DFT results

PBE predicts that SiC (Pm) has a mean distance from C to its 4 nearest neighbours of 1.834 Å.